K3U2VTe6 in No. 12
functional: r2SCAN+rVV10
hole effective mass along the b axis: 0.84 m₀
hole effective mass at 10 degrees from the direction perpendicular to the bc plane: 3.5 m₀
hole effective mass at 10 degrees from the crystallographic c direction: 10 m₀

Tl3La2ScS6 in No. 12
functional: r2SCAN+rVV10
hole effective mass at 2° from the normal to the ab plane: 0.24 m₀
m_h at 2° to [100]: 0.61 m₀
hole effective mass along the b axis: 0.64 m₀

LuCd2SbO6 in No. 146
functional: r2SCAN
in-plane (ab) hole effective mass: 3.3 m₀
c-axis hole effective mass: 6.1 m₀

CaLaFeTaO6 in No. 7
functional: r2SCAN+U
hole effective mass along the b axis: 3.2 m₀

C20H20N4 in No. 2
functional: r2SCAN+rVV10
effective mass of holes in a direction inclined at 23° to [01−1]: 13 m₀
effective mass of holes in a direction inclined at 11° to [011]: 14 m₀
hole effective mass at 19 degrees from the direction perpendicular to the bc plane: 31 m₀

C9H13ClO4 in No. 4
functional: r2SCAN+rVV10
hole effective mass along the b axis: 17 m₀
c-axis hole effective mass: 27 m₀

RbK4Br5 in No. 71
functional: r2SCAN+rVV10
a-axis hole effective mass: 3.1 m₀
hole effective mass along the b axis: 3.2 m₀
c-axis hole effective mass: 3.5 m₀

BaYAuTe2Se in No. 63
functional: r2SCAN+rVV10
a-axis hole effective mass: 0.20 m₀
hole effective mass along the b axis: 0.58 m₀
c-axis hole effective mass: 1.1 m₀

CaAcSnN3 in No. 59
functional: r2SCAN
hole effective mass along the b axis: 0.26 m₀
a-axis hole effective mass: 2.2 m₀
c-axis hole effective mass: 19 m₀

RbCeBr3 in No. 62
functional: r2SCAN+U
c-axis hole effective mass: 3.5 m₀
hole effective mass along the b axis: 4.0 m₀
a-axis hole effective mass: 6.5 m₀

Rb2Ca(SeO3)2 in No. 166
functional: r2SCAN+rVV10
in-plane (ab) hole effective mass: 2.7 m₀
c-axis hole effective mass: 0.88 m₀

BaFe3(PO4)3 in No. 74
functional: r2SCAN+U
a-axis hole effective mass: 24 m₀